First-principles data

A (101) film of TaAu (approximately 12 Å thick, {111} in cubic notation, with niobium replacing the outermost tantalum) was studied in DFT (PBEsol), where its calculated energy gap equals 0.00 eV. Within hybrid DFT (HSE06), a (11-20) film of NaAcTe2 (parent-cubic {110} orientation, with a thickness of about 9 Å) is found to have a calculated energy gap of 2.37 eV. SnGe2SiS8 [P2] was studied in DFT (r2SCAN), where its calculated energy gap equals 2.82 eV. Within hybrid DFT (HSE06), HfTi5Zr2O2 [I4/mmm] is found to have a calculated energy gap of 0.00 eV.